wurtzite-derived Mg₂SbN₃, gap: HSE06, wavelength: 775, thickness: 500 | r2SCAN with independent particles and HSE06's gap, at long wavelengths | static refractive index in the independent-particle approximation: 2.178 | long-wavelength birefringence in the independent-particle approximation: 0.045
Na₂NpSe₃ [C2/m, no. 12], gap: HSE06, wavelength: 248, thickness: 500 | r2SCAN+rVV10 with independent particles and HSE06's gap, at long wavelengths | static refractive index in the independent-particle approximation: 2.37 | long-wavelength birefringence in the independent-particle approximation: 0.160
Cs₂Ti₅O₁₁ [C2/m, no. 12], gap: own, wavelength: 589, thickness: 500 | r2SCAN with independent particles and r2SCANh's gap, at long wavelengths | static refractive index in the independent-particle approximation: 2.02 | long-wavelength birefringence in the independent-particle approximation: 0.107
Ga2Se5 [I4/m], gap: HSE06, wavelength: 800, thickness: 500 | r2SCAN+rVV10 with independent particles and HSE06's gap, at long wavelengths | static refractive index in the independent-particle approximation: 3.165 | long-wavelength birefringence in the independent-particle approximation: 0.701
KHoO₂ [R-3m, no. 166], gap: own, wavelength: 589, thickness: 500 | r2SCAN with independent particles and r2SCANh's gap, at long wavelengths | static refractive index in the independent-particle approximation: 1.82 | long-wavelength birefringence in the independent-particle approximation: 0.071
chalcostibite CuSbS₂, gap: G0W0, wavelength: 589, thickness: 30 | r2SCAN+rVV10 with independent particles and G0W0's gap, at long wavelengths | static refractive index in the independent-particle approximation: 3.55 | long-wavelength birefringence in the independent-particle approximation: 0.156
Ba₂Nb₂O₇ [Cmcm, no. 63], gap: own, wavelength: 589, thickness: 500 | r2SCAN with independent particles and r2SCANh's gap, at long wavelengths | static refractive index in the independent-particle approximation: 2.14 | long-wavelength birefringence in the independent-particle approximation: 0.095